Calculated properties

An F atom (bonded to Cl, and to Zr of the surface; one of 2 alike) of intact adsorbed ClF3 on bare, unpassivated (-111) surface of the monoclinic polymorph of ZrO₂ (at a coverage of 0.75/nm²) was studied in r2SCAN+rVV10 (remark: at best metastable, as a reacted form is lower), where its d(F–Cl) equals 1.90 Å, its F(adsorbate)-Zr(surface) bond distance equals 2.25 Å and its height h above the top non-H atom of the adsorbate-free slab equals 1.2 Å.